DFT results

We ran r2SCAN+rVV10 on tetragonal Cl$_{4}$HgSr [#121] and found that its mean atomic volume is 27.8 A^3/atom. We ran time-dependent r2SCAN on trigonal C$_{2}$H [#164] and found that its energy of the dominant peak in the electron energy-loss spectrum from time-dependent DFT is 27.6 eV.